Computed values

HISS run on dangling bond on a Ga atom bonded to three N, with H added, near the interface of Si3N4 on the polar orientations of Al0.25Ga0.75N, 0.6 Å into the Al0.25Ga0.75N from interface 1, the metal face, (0001), of Al0.25Ga0.75N against Si3N4 (remark: one site in one model; shallow levels aren't counted; a lower structure may be missing; a form with H as a separate proton is probably lower) finished: charge state stable throughout the band gap of Al0.25Ga0.75N = 0.00 e